Calculated properties

We ran RPBE//rev-vdW-DF2 on the reaction CFO* → CF* + O* on Ir(100) (remark: not checked against measurements) and found that its reaction energy relative to isolated adsorbed species, without coadsorbate interactions is 0.12 eV.
We ran r2SCAN+rVV10 on the reaction AlMe2* → AlMe* + Me* (further dissociation; following AlMe3 → AlMe2* + Me*; the grafted Al is bonded to two Si of the surface) on bare Si(100)-p(2×2) with buckled dimers (1.18 nm² cell) (remark: not checked against measurements) and found that its reaction energy is -0.82 eV and its reaction energy (to the product, at the best site found) is -1.24 eV.
We ran rev-vdW-DF2//r2SCAN+rVV10 on the etch reaction Ni(s) + 4 CO(g) → Ni(CO)4(g) of bulk Ni in Fm-3m (remark: not checked against measurements) and found that its overall reaction energy, normalized per atom removed is -2.84 eV.
We ran DFT-HSE06 on a Ti_{Hf}-Zr_{Hf} pair in hafnia in Pca2_1 (charge +1, spin 1/2, about C1 symmetry, nucleus: Hf with 7 O at 2.02 to 2.22 Å, 3.16 Å from the atom with the most spin) (remark: a lower, rearranged state exists; the electron may be partly the host's own) and found that its N↑ − N↓ in the atom's Voronoi cell is -0.005 electrons and its Nd↑ − Nd↓ in the atom's PAW sphere is -0.004 electrons.
We ran PBEsol on HSE06 geometries on O on C's site next to Ti on Si's site in 4H-SiC in P63mc (4H polytype, charge +1, spin 1/2, on the hexagonal site of C and the quasi-cubic site of Si, about Cs symmetry, nucleus: Ti with 3 C at 2.00 to 2.14 Å and 1 O at 2.13 Å, part of the defect and with the most spin) (remark: transition-metal guests' couplings missed their lab check; much of the isotropic part may be the PAW potential's error; the orbital term is left out, and may be large) and found that its ⁴⁷Ti isotropic hyperfine coupling constant is 22.8 MHz.
When a Zn atom (bonded to 4 O at 1.97 to 2.03 Å) in amorphous In-Ga-Zn oxide (In:Ga:Zn = 2:1:3) (defect-free, quenched sample 4) is calculated with LAK on r2SCAN geometries (remark: such values missed their lab check; a learned potential made the glass), the ⁶⁷Zn C_Q is -4.3 MHz.
We ran harmonic transition-state theory on optB88-vdW//rev-vdW-DF2 on Al(C2H5)2(Cp)* → Al(C2H5)(Cp)* + C2H5* on the Al/Co-terminated CoAl(110) surface (remark: the same calculation in rev-vdW-DF2 missed its lab check on barriers; an adsorbate's ring lies on the surface, and has nearly left its metal; the program warned about an electronic state) and found that its log10 of the forward rate constant in s⁻¹ at 200 °C is 12.9, its log10 of the forward rate constant in s⁻¹ at 300 °C is 12.9, its log10 of the forward rate constant in s⁻¹ at 400 °C is 12.8 and its log10 of the reverse rate constant in s⁻¹ at 300 °C, per site at unit coverages is 9.6.
We ran DD-r2SCAN on a Tc_{Mg} center in rocksalt magnesia (net spin 2 μB at charge +3 and 3 μB at charge +2) and found that its offset ΔQ of the potential energy curve minima for charge states +3 and +2 is 1.06 amu^½ Å and its largest shift in atomic position between the relaxed +3 and +2 charge states is 0.09 Å.
When the gas-phase ligand exchange Sn(C2H5)(CH3)3 + Zn(C2H5)2 → Sn(C2H5)2(CH3)2 + Zn(C2H5)(CH3) is calculated with transition-state theory with Eckart tunneling on PBE0-D3(BJ)//ωB97X-D3(BJ) (remark: not checked against measurements), the log₁₀ of the second-order rate constant (cm³ molecule⁻¹ s⁻¹) in the infinite-pressure limit at 100 °C is -34.6, the log₁₀ of the second-order rate constant (cm³ molecule⁻¹ s⁻¹) in the infinite-pressure limit at 200 °C is -30.8, the log₁₀ of the second-order rate constant (cm³ molecule⁻¹ s⁻¹) in the infinite-pressure limit at 300 °C is -28.2 and the log₁₀ of the second-order rate constant (cm³ molecule⁻¹ s⁻¹) in the infinite-pressure limit at 400 °C is -26.4.
We ran RPBE//rev-vdW-DF2 on Co(acac)3 adsorbed on Co/Si-terminated CoSi(100) precovered with 3.8 I per nm² (1.56 nm² cell, acac: acetylacetonate) (remark: the same calculation in rev-vdW-DF2 missed its lab check on clean surfaces; the search may have missed a lower arrangement of the layer) and found that its adsorption energy, with more negative values meaning stronger binding is 2.51 eV and its ΔE_ads relative to the clean surface (positive = weaker adsorption) is 1.71 eV.
We ran ωB97M-V/SMD//B3LYP-D4 on the aqueous cleavage of the Si-N bond of Si(NH2)3-NH2 (a cluster model of silicon nitride) by HF (1 further explicit water, etchant at 1 mol/L, associative path) (remark: this method missed its lab check) and found that its G(reactant complex) − G(separated reactants) at 25 °C is 1.1 kJ mol⁻¹, its Gibbs energy of activation Δ‡G for TS1 measured from the isolated reactants (formation of the Si-F bond, 25 °C) is 13.7 kJ mol⁻¹, its G(first intermediate, adduct) − G(separated reactants) at 25 °C is -50.2 kJ mol⁻¹, its relative Gibbs energy of the adduct INT2 (25 °C, separated reactants as zero) is -50.0 kJ mol⁻¹, its relative free energy of TS2 at 25 °C (Si-N cleavage, separated reactants taken as zero) is -34.7 kJ mol⁻¹ and its G(product complex) − G(separated reactants) at 25 °C is -94.6 kJ mol⁻¹.
When an N atom (in C6H18N3Ti; bonded to 2 C and Ti) of the adsorbed product of the step Ti(NMe2)4 → Ti(NMe2)3* + NMe2* on pristine AlN(10-10) (coverage 1.08 per nm²) is calculated with r2SCAN+rVV10 (remark: the product may have lower forms), the N-C bond length (min) is 1.44 Å, the N-C bond length (max) is 1.45 Å, the d(N–Ti) is 1.93 Å and the Δz above the uppermost heavy atom of the adsorbate-free surface is 3.4 Å.
We ran RPBE on rescaled PBEsol geometries on the (411) face of tungsten in Im-3m (unreconstructed, vicinal to (211)) (remark: not checked against measurements) and found that its surface energy σ is 3.57 J m⁻². Experiment gives W (Im-3m) a mean surface energy of 2.9 J/m² (crystal-vapour).
When an Mg atom inserted into amorphous SnO2 (charge +2, mean over cells) is calculated with DFT-r2SCAN (remark: a learned potential made the glass), the Bader charge of Mg in the initial state of the migration is 1.76 e, the initial-state total magnetic moment for migration is 0.0 Bohr magnetons, the Mg nearest-neighbor distance before migration is 1.95 Å and the network deformation energy of the glass in the initial configuration of the diffusion hop is 2.10 eV.
We ran TASK on r2SCAN+rVV10 geometries on a wurtzite AlN(0001) capacitor with Ru(0001) electrodes under short-circuit boundary conditions (8 cation planes thick, hcp Ru strained to fit the film, abrupt single-domain model, with 1 N added for each outermost cation at its top interface, at the top electrode) (remark: the same calculation in r2SCAN+rVV10 missed its lab check; includes any change in the interface's bonding) and found that its n-type SBH difference between polarization states (away from minus toward the electrode) is 0.08 eV.
We ran DFT-r2SCAN on Mn diffusion by exchange with a vacancy in IrAl in Pm-3m (on Al's site, paired with a vacancy of Al) and found that its net Bader charge of the Mn atom in the transition state is 0.91 e, its magnetic moment of Mn at the transition state is 4.00 Bohr magnetons, its defect relaxation volume in the saddle-point configuration is 2.4 Å3 and its minimum Mn-Ir distance at the transition state is 2.37 Å.